DFT results

Y5Si2B8 [P4/mbm]; r²SCAN; average interband ε₂ between 800 and 2500 nm: 25